First-principles data

WNb2TaS8 in Imm2 | rev-vdW-DF2 | atomic volume: 18.7 Å3/atom
Al4In4Mn4Y in I4/mmm | DFT (r2SCAN) | highest magnetic moment on any atom: 3.54 μ_B | μ0M: 0.65 T | absolute value of the spin polarization at EF: 33 % | energy of the lowest non-ferromagnetic order relative to the ferromagnetic state: 20 meV per magnetic atom
CrPb3O6 in Cmc2_1 | DFT-PBEsol | K0: 46 GPa
TaTi4C4 in I4/m | anisotropic Eliashberg theory in r2SCAN | Tc within anisotropic Migdal-Eliashberg theory at the r2SCAN level: 1.8 K
Al8CoSc2(113) surface in P4/mmm, no spin | DFT (r2SCAN) | surface formation energy: 1.56 J m-2
orthorhombic MnLiO2 | r2SCAN+U | density: 4.23 g/cc | signed distance to the hull of all other phases (positive above): 10 meV atom⁻¹; vs experiment: density = 4.2 g/cm³ (orthorhombic)
InAgTi4(151) surface in Cmmm | DFT (r2SCAN) | surface formation energy: 1.83 J m-2
Cd4ZnSe5 in R3m | HSE06+D3 | magnetic moment: 0.00 Bohr magnetons per atom